With r2SCAN on HSE06 geometries, we obtain for gold at an interstitial site (Au_i) in elemental silicon (charge 0, spin 1/2, about Td symmetry, nucleus: Si with 4 Si at 2.34 to 2.35 Å, 4.83 Å from the atom with the most spin, mean of 4 alike) (remark: this charge is never the stable one; probably depends on the cell's size) a ∫(ρ↑ − ρ↓) dV over the atom's Voronoi cell of 0.039 electrons.
With HSE06 ΔSCF on r2SCAN+rVV10 geometries, we obtain for a C atom (bonded to 3 H and N; one of 5 alike) of intact adsorbed HfCp(NMe2)3 on clean m-ZrO2(-111) (coverage 0.75 per nm²) (remark: its lab check passed, but had no case like this) a C 1s BE (vs. E_vac of the adsorbate-free surface, one-point calibration to experiment) of 290.27 eV.
Calculations on an ordered monolayer of the amine C6H7N (R-NH2 → RNH2*, R = phenyl) on clean (0001) facet of α-phase Al2O3 with optB88-vdW on rev-vdW-DF2 geometries (remark: not checked against measurements; a small difference, which magnifies errors) yield a reaction energy per additional molecule as coverage goes from 2.56 to 3.41 nm⁻² (negative if favourable) of -2.0 eV and a reaction energy per additional molecule as coverage goes from 3.41 to 5.11 nm⁻² (negative if favourable) of -0.9 eV.
With r2SCAN, we obtain for sulfur substituting for silicon (S_Si) in fluorite-type cobalt disilicide (remark: not checked against measurements) a V_rel of 0.3 Å³, a slope of the defect formation energy versus biaxial strain in the (001) plane (tensile positive) of -3 meV/% and a formation energy change per unit tensile strain under [100] uniaxial stress of -1 meV/%.
With r2SCAN, we obtain for Si migration by the vacancy mechanism in Al3Sc (space group Pm-3m) (on Al's site, paired with a vacancy of Al) a Bader charge on Si in the most stable configuration of -1.58 e, a local magnetic moment on Si in the most stable configuration of 0.0 μB, a defect relaxation volume in the ground state of -5.0 Å³, a shortest Si-Sc distance in the lowest-energy state of 2.81 Å and a shortest Si-Al distance in the lowest-energy state of 2.87 Å.
Calculations on Ta in place of Hf paired with N in place of O at the 180° domain wall on (010) in polar orthorhombic (Pca21) Hf0.5Zr0.5O2 (with the tetragonal pattern reversed and the polar layers in register, which is locally Pbca, cations ordered in planes that alternate along c, charge 0, defect at (0, 0, 0) and (0.25, -0.25, -0.25) of the non-polar parent's cell, 3-fold O site, one defect per 53 Å² of wall) with r2SCAN+rVV10 (remark: not checked against measurements) yield a defect–domain-wall binding energy (positive = attractive) of -0.004 eV and an abs(ΔE) between the two domains of 0.360 eV.
With PBEsol ΔSCF on r2SCAN+rVV10 geometries, we obtain for a Cl atom (in Cl3Si; bonded to Si; one of 3 alike) of reacted SiHCl3 (split into Cl3Si (on O) and H (on Si)) on dehydrated a-SiO2 (strained, exposed Si sites, 1.4 free OH nm⁻²) (coverage 0.69 per nm²) (remark: not checked against measurements; one small patch, and a learned potential made the glass; the surface is metastable, as it has a lower form; other products may be lower) an EB(Cl 2p3/2) − EB(Cl 2p3/2, Cl bonded to Si in SiHCl3 gas) of -0.58 eV.
With HSE06 on r2SCAN geometries, we obtain for a Ga atom (bonded to 4 O; 3.78 Å from the defect) at interstitial H (charge +1; as a hydroxyl; nearest metals In at 2.6 Å, Zn at 2.7 Å, Zn at 2.7 Å, Zn at 2.7 Å and Ga at 3.3 Å) in a-InGaZnO4 (low density, 5.24 g/cc) (remark: such values missed their lab check; a learned potential made the glass) a ⁷¹Ga NMR quadrupolar coupling parameter C_Q of 13.9 MHz.
Calculations on gaseous ZrCl4(NCMe) (name: (acetonitrile)tetrachlorozirconium) with ωB97M-V without VV10//ωB97X-D3(BJ) (remark: not checked against measurements) yield a mean electronic polarisability at zero frequency of 19.2 Å³.
Calculations on Ce-doped Pbcn HfO2 (6.25 cat.% Ce) (clamped to the polar phase's (001) plane at -3% biaxial strain, in its own lowest orientation, one quasi-random Hf30Ce2O64 cell) with LDA (remark: not checked against measurements) yield an energy referenced to the polar Pca21 film of 55.4 meV per formula unit.
Calculations on one NO molecule in fluorinated silicate glass (SiOF) containing 7 at.% F (Si36F8O68 cell) (at one cell's lowest site, centred 2.95 Å from the nearest atom of the undisturbed glass, closest contact N to O 2.88 Å) with PBE0-D3(BJ) on r2SCAN+rVV10 geometries (remark: not checked against measurements; the glass is a bond-switching model; the search can miss sites where the gas takes an electron or reacts) yield a ΔE_sol (free gas → dissolved state, negative if exothermic) of -0.23 eV.
Calculations on the reaction SiHCl2* → SiHCl* + Cl* on Si-terminated IrSi(011) (axes b < a < c) with r2SCAN+rVV10//rev-vdW-DF2 (remark: the same calculation in rev-vdW-DF2 missed its lab check) yield a forward activation barrier from the adsorbed reactant of 0.10 eV.
Calculations on the gas-phase reaction WCl(OH)5 → WCl(OH)4 + OH with CCSD(T)//PBE0-D3(BJ) (remark: not checked against measurements) yield a bond dissociation enthalpy, ΔH_298 of 310.7 kJ/mol.
Calculations on wurtzite-type GaN with lanthanum substituted on 16.7% of the cation sites ((0001) film at -2% biaxial strain, one quasi-random Ga40La8N48 cell) with LDA (remark: the same calculation in HSE06 missed its lab check) yield a calculated band-gap energy (counting any defect levels) of 1.36 eV.
With r2SCAN molecular dynamics, we obtain for one impact of a neutral 15 eV He atom on pristine tungsten (100) surface (incident along the normal, on a line that passes 0.93 Å from W at the top and 1.44 Å from W 1.5 Å below the top, slab at 0 K) (remark: one trajectory, not a mean) a maximum helium penetration past the outermost surface atom (negative if short of it) of 0.45 Å, a projectile–W d_min over the whole run of 1.21 Å and a maximum recoil energy of any W target atom of 0.53 eV.
Calculations on the reaction BH3(g) → BH2* + H* (dissociative adsorption) at the two atoms of one dimer (bare Ge and bare Ge) on clean 2×1 Si(001) with all top-layer sites occupied by germanium (2.36 nm² cell) with rev-vdW-DF2//r2SCAN+rVV10 (remark: not checked against measurements) yield an adsorption energy before reaction, E(adsorbed) − E(separated) of -1.27 eV and an energy of reaction, from isolated reactants to product of -1.27 eV.
Calculations on a Ge DB backed by three Ge atoms near the Ge(001)/GeO2 interface (1.5 Å into the Ge from interface 2, total charge 0, reaction: Ge• + H2O → Ge-OH + H) with r2SCAN (remark: one path at one site in one model; the released atom ends up bonded, not free; an end point may not be fully relaxed; not checked against measurements) yield an energy change from the isolated neutral dangling bond and gaseous H2O to the initial state of -0.07 eV.
With HSE06-D3(BJ)//r2SCAN+rVV10, we obtain for the reaction AlH* + F* + SiH4(g) → AlH2* + SiH3F(g) at a top Al atom (originally bonded to 5 F) on amorphous AlF3 (a-AlF3) (1.39 nm² cell) (remark: not checked against measurements; a state may be metastable; one site of one small amorphous model) a reaction energy ΔE for taking up the ligand of 1.02 eV.
With PBE0-D3(BJ)/SMD//B3LYP-D4, we obtain for Si–O bond cleavage in SiF3-OSiH3 (SiO2 cluster model) by OH⁻ and N(CH3)4⁺ in aqueous solution (3 further explicit waters, etchant at 1 mol/L, its parts already together, associative path) (remark: this method missed its lab check) a relative Gibbs energy of TS4 (Si-O bond breaking, 25 °C, separated reactants set to zero) of -11.6 kJ/mol and a ΔG of the product complex vs. separated reactants (25 °C) of -70.2 kJ/mol.
With rev-vdW-DF2, we obtain for the reaction Si2H6* → 2 SiH3* on Mo(110) precovered with 4.5 N(CH3)2 per nm² (1.12 nm² cell) (remark: this method missed its lab check on clean surfaces' barriers; the layer rearranges into a higher form than its reference, and a lower one may exist; only an estimate, as no saddle converged) an activation energy of the reverse reaction from the separately adsorbed products of 3.67 eV.
With r2SCAN+rVV10, we obtain for a free-standing (112) film of 8 cation layers cut from tetragonal (P42/nmc) HfO2 (indexed on a 3.6 × 3.6 × 5.2 Å cell, with 3 × (O replaced by NH) on each face per 36 Å² cell) (remark: not checked against measurements) a mean metal–ligand bond length of surface NH species attached to 3 metal centres of 2.26 Å, an avg. NH Bader charge (at the surface, bound to 3 cations) of -1.23 e, a mean metal–ligand bond length of surface NH2 species attached to 2 metal centres of 2.38 Å, an avg. NH2 Bader charge (at the surface, bound to 2 cations) of -0.67 e, a ⟨M–O⟩ bond length of 3-coordinated surface O atoms of 2.12 Å and a mean QTAIM charge of surface O with 3 nearest-neighbour cations of -1.33 e.
With HSE06, we obtain for O-vacancy defect near the interface of an amorphous HfO2 film on amorphous InGaZnO4 (6.5 Å into the amorphous InGaZnO4 from interface 2, at a site bonded to 1 Ga + 1 In + 1 Zn) (remark: one site in one model; the glass itself may hold the carrier; a nearby site is lower; a lower state of another sort isn't counted; a lower structure may be missing; this method missed its lab check) an E(+2/0) − EV, with EV of amorphous InGaZnO4 of 2.15 eV, an E_CBM(a-InGaZnO4) − ε(+2/0) of 0.47 eV, an E(+2/0) − EV, with EV of amorphous HfO2 of 1.59 eV and an E_CBM(a-HfO2) − ε(+2/0) of 3.96 eV.
Calculations on the reaction IMe → C5H8N2* (in which its C bonds to the surface's N; IMe = 1,3-dimethylimidazol-2-ylidene) on bare TiN(100) slab (1.16 nm² cell) with RPBE//r2SCAN+rVV10 (remark: r2SCAN+rVV10 missed its lab check on barriers) yield a barrier height measured from the adsorbed state of 1.31 eV and an apparent barrier (transition state vs. separated reactants) of 1.09 eV.
With ωB97M-V//ωB97X-D3(BJ), we obtain for the gas-phase dissociative ionization e⁻ + SiMe2(tBu) → SiMe2 + tBu⁺ + 2 e⁻ (remark: not checked against measurements; unsure, as CCSD(T) disagrees) a 0 K thermochemical threshold energy of 8.76 eV.
With HSE06 on r2SCAN geometries, we obtain for an O atom (bonded to 1 In and 3 Zn at 1.96 to 2.14 Å) in amorphous In-Ga-Zn-O (In:Ga:Zn = 3:1:2) (defect-free, quenched sample 4) (remark: such values missed their lab check; a learned potential made the glass) a ¹⁷O QCC (C_Q) of 3.50 MHz.
Calculations on a vacancy on the gallium sublattice (V_Ga) in beta-gallia (charge 0, spin 1/2, on the Ga site with 4 O at a mean 1.84 Å, about C1 symmetry, nucleus: Ga with 5 O at 1.88 to 2.10 Å, 3.79 Å from the atom with the most spin) with HSE06 (remark: this charge is never the stable one) yield a CQ(⁶⁹Ga) of 29.2 MHz, an electric field gradient asymmetry parameter of 0.88, a ∫(ρ↑ − ρ↓) dV over the atom's Voronoi cell of 0.002 electrons and a Nd↑ − Nd↓ in the atom's PAW sphere of 0.001 electrons.
Calculations on the unimolecular decomposition of SeH(SH)(g) to Se(SH)(g) and H(g) with B2GP-PLYP-D3(BJ)//ωB97X-D3(BJ) (remark: not checked against measurements) yield a BDE at 0 K of 2.74 eV.
Calculations on a single Ir adatom at an A step (with a square microfacet), with Ge in every second site of its edge, of Ir(111) with PBEsol (remark: the adatom is metastable, as it's lower once it enters or rearranges the surface; the added element's arrangement is assumed) yield a relative energy of the lower-edge step site (terrace = 0) of -1.561 eV.
Calculations on vanadium substituting for aluminum in aluminium nitride (charge +2, no free-carrier scattering, 1e20 defects/cm³, averaged over directions) with PBEsol (partly with r2SCAN force constants) + T-matrix and Boltzmann transport (remark: the same calculation in r2SCAN missed its lab check on dopants that give free carriers; the defect's scattering is probably a little low) yield a κ_lat at room temperature with boundary scattering (L = 20 nm) of 28.7 W/mK, a κ_lat at room temperature with boundary scattering (L = 100 nm) of 64.2 W/mK and a κ_lat at room temperature with boundary scattering (L = 1000 nm) of 122 W/mK.
With ωB97M-V/SMD//B3LYP-D4, we obtain for Ge–Si bond oxidation in Ge(SiH3)(OH)2-SiH3 (SiGe model cluster) by aqueous HO2⁻ (2 further explicit waters, etchant at 1 mol/L, multistep oxidation) (remark: this method missed its lab check) a Gibbs energy of the third intermediate relative to the separated reactants (with the bond broken and nothing in its place, 25 °C) of -16.8 kJ/mol, a Gibbs energy of the fourth transition state relative to the separated reactants (Ge-O forms and O-O breaks, 25 °C) of 27.5 kJ/mol and a ΔG of the product complex vs. separated reactants (25 °C) of -457.4 kJ/mol.
Calculations on initially pristine wurtzite ZnO(10-10) with HF adsorbed at 8.9 nm⁻² (1.34 nm² cell) with HSE06//r2SCAN+rVV10 (remark: a rebuilt layer, which a real surface needn't reach) yield an energy of the highest occupied electronic state in the slab's upper half, with the vacuum level at zero of -7.97 eV and a lowest empty level of the top half of the slab, measured from vacuum of -4.82 eV.
Calculations on oxygen vacancy in amorphous Ga–Zn–O (Ga:Zn = 5:1) (174-atom sample no. 1, Fermi level at the conduction band minimum, against ½O2) with HSE06 (relaxed in HSE06) (remark: a learned potential made the glass; not checked against measurements; corrected for the glass's own relaxation) yield a formation energy of the most favorable site in the +2 charge state of 3.29 eV.